1. gaseous MgCp(OSiMe3), name: (cyclopentadienyl)(trimethylsiloxo)magnesium: ωB97M-V//ωB97X-D3(BJ) E(cation//rearranged cation) − E(cation//neutral) -0.42 eV
2. CoAl in Pm-3m, cleavage on the (110) plane: DFT (r2SCAN) (remark: this method missed its lab check; leaves out plastic flow and lattice trapping) Griffith fracture toughness K_Ic (min. over crack front orientations) 1.29 MPa m^0.5, Griffith fracture toughness K_Ic (max. over crack front orientations) 1.35 MPa m^0.5
3. gallium zinc oxide (amorphous, 2 Ga per 1 Zn), Ga atom (neighbours O at 1.83, 1.87 and 1.92 Å; H at 1.65 Å; nearest metal Ga at 3.09 Å; 1.62 Å from the defect) at an O vacancy holding one H (charge -1; as H on metal; the missing O was bonded to 2 Ga and 2 Zn; nearest metals Ga at 1.6 Å, Ga at 2.1 Å, Zn at 2.4 Å, Zn at 3.3 Å and Zn at 3.4 Å): LAK ΔSCF on r2SCAN geometries (remark: not checked against measurements; a learned potential made the glass; metals trap two of the electrons; includes a lasting rearrangement of the glass; without the cell's charged background, about 0.2 eV higher per unit of positive charge) XPS chemical shift ΔE_b of the Ga 2p level relative to its mean in the defect-free film -0.03 eV
4. bare Co(0001) slab, Si atom (bonded to 2 H and 2 I) of intact adsorbed SiH2I2, coverage 1.19 per nm²: r2SCAN+rVV10 (remark: at best metastable, as a reacted form is lower) Si-H bond distance 1.48 Å, Si-I bond distance 2.53 Å, height z (z = 0 at the top heavy atom of the adsorbate-free surface) 3.6 Å